Simulation summary

When the (11-20) surface of CaVGe3 (P63/mmc) (6.1 Å film) is calculated with HSE06, the calculated band gap is 0.00 eV.
We ran HSE06 on the (001) surface of MnPd4 (I4/m) (7.8 Å film) (remark: not the ground state) and found that its work function is 4.70 eV.
We ran r²SCAN+SOC on Y2Pt6Si (C2/m) and found that its density of states within about 0.2 eV of the Fermi level is 0.371 states/eV per atom.
We ran WC on a (100)-oriented slab of Co<sub>3</sub>Ga (about 7 Å thick, with Sn for the outermost Ga) and found that its calculated band gap is 0.00 eV.
When Ru<sub>2</sub>NiAgAl<sub>6</sub> (C2) is calculated with PBEsol, the density of states within about 0.4 eV of the Fermi level is 0.214 states/eV per atom.
We ran PET-OMAD-S (machine-learned potential) on lutetium replacing tin (Lu<sub>Sn</sub>) in 4H-SnS<sub>2</sub> (1 in 8) (remark: doubtful: it includes the strain energy of another functional's geometry) and found that its substitution energy is -1.92 eV.
We ran HSEsol on a neutral Ge-on-Nb antisite (next to 2 Ge and 12 Nb) in Nb8Ge (Fmmm) (36-atom cell) and found that its density of states within about 0.4 eV of the Fermi level is 0.724 states/eV per atom.
We ran LDA on a neutral rhodium vacancy (V<sub>Rh</sub>) in Ti<sub>2</sub>RhSi<sub>2</sub> (P4/mbm) (30-atom cell) and found that its density of states within about 0.4 eV of the Fermi level is 0.654 states/eV per atom.